First-principles data

DFT (LDA) gives Tl at the Cd position (site 5 of 5) in triclinic Cd5Zn5S8Te2 (space group P1) (1 in 10) (remark: doubtful) a net spin magnetic moment per cell of 0.333 Bohr magnetons and a largest local magnetic moment (spin contribution) of 0.087 Bohr magnetons.

DFT-PBEsol predicts that a neutral vacancy on the Ag sublattice (3-fold site) in monoclinic Ag3PtF7 (space group Cm) (33-atom cell) has an average outward displacement of the defect's nearest neighbors of -0.044 Å and a maximum atomic displacement in the host lattice of 0.230 Å.

DFT-PBEsol predicts that a neutral Cd-on-Ge antisite in SrCd2Ge2 (space group I4/mmm) (25-atom cell) has a density of states within about 0.4 eV of the Fermi energy of 0.313 states/eV per atom.

DFT-HSE06 gives orthorhombic HfCoSi3 (space group Cmmm) (remark: doubtful: it includes the strain energy of another functional's geometry) an enthalpy of formation of -0.5 eV/atom.

DFT-r2SCAN predicts that a neutral O vacancy (next to 1 Ni and 2 Pt) in CaNiPt3O8 (space group R-3m) (26-atom cell, from the pure elements) has a formation energy E_f of 2.8 eV.

DFT (LDA) gives CaCu2Au2Al8 (space group C2/m) (remark: doubtful: it includes the strain energy of another functional's geometry) a mixing energy relative to CaCu4Al8 and CaAu4Al8 in the I4/mmm structure of -16.31 meV atom⁻¹.

vdW-DF2 predicts that an isolated sheet of monoclinic ordered WSe0.5Te1.5 (space group P2_1/m) (2 layers) has a valence band maximum below the vacuum level of 4.7 eV.

DFT-r2SCAN gives the (001) orthorhombic Mg5Rh6Cu surface (space group Immm) (19.4 Å film) a γ_surf of 1.7 J/m2.